formula	space group	method	nearest neighbours (H–O) [Å]	nearest neighbours (H–P) [Å]	nearest neighbours (P–O) [Å]	nearest neighbours (Pr–O) [Å]
Pr₂(HPO₃)₃·H₂O	P2₁/c	r²SCAN	0.98	1.40	1.50	2.35